DFT-HSE06 predicts that TiZrSn$_2$Bi$_2$ (P4mm, No. 99) has a calculated bandgap of 0.00 eV.
PET-OMat-S (machine-learned potential) predicts that RbScGeBr$_6$ (P312, No. 149) has a heat of formation of -1.53 eV per atom.